Calculated properties

Task: estimate the r2SCAN result for the (010) face of Ta4Pd in Fmmm, No. 69 (6.7 Å film).
Answer: density of states within about 0.2 eV of the Fermi level 0.879 states/eV per atom